formula & symmetry & theory & remark & ΔE_mix vs. Amm2 Hf3Ti3NiAl2 and Amm2 Zr3Ti3NiAl2 [meV atom⁻¹] \\
\hline
Hf2ZrTi3NiAl2 & Pm, No. 6 & DFT (PBE) & doubtful: it includes the strain energy of another functional's geometry & 3.611 \\